InGaZnO$_4$ (amorphous, low density, 5.24 g/cm³), Ga atom (bonded to 4 O; 2.92 Å from the defect) at interstitial H (charge -1; as H on metal; nearest metals Ga at 1.6 Å, In at 2.7 Å, Ga at 2.7 Å, Ga at 2.9 Å and Zn at 2.9 Å)
functional: DFT-r2SCAN
remark: such values missed their lab check; a learned potential made the glass; usually not the lowest form at this charge
⁷¹Ga QCC (C_Q): 20.3 MHz
quadrupolar asymmetry parameter η$_Q$: 0.40

am-Ga$_2$O$_3$, Ga atom (bonded to 5 O at 1.85 to 2.24 Å), pristine, quenched model 4
functional: LAK on r2SCAN geometries
remark: such values missed their lab check; a learned potential made the glass
⁷¹Ga QCC (C_Q): 14.4 MHz

amorphous In-Ga-Zn-O (In:Ga:Zn = 1:3:2), Ga atom (bonded to 4 O at 1.82 to 1.86 Å) (the higher in coupling of 2 such), pristine, quenched model 2
functional: HSE06 on r2SCAN geometries
remark: such values missed their lab check; a learned potential made the glass; the sign means little, as η is near 1
⁷¹Ga QCC (C_Q): 13.9 MHz

amorphous In-Ga-Zn-O (In:Ga:Zn = 2:1:1), Ga atom (bonded to 4 O; 2.66 Å from the defect) at interstitial H (charge -1; as a hydroxyl; nearest metals Ga at 2.4 Å, Ga at 2.7 Å, In at 2.7 Å, Ga at 2.8 Å and Ga at 3.1 Å)
functional: HSE06 on r2SCAN geometries
remark: such values missed their lab check; a learned potential made the glass; the structure isn't a minimum in HSE06; it may ionize in a larger cell; metals trap two of the electrons, and in HSE06 such forms are almost never as stable as charge +1
⁷¹Ga QCC (C_Q): 8.6 MHz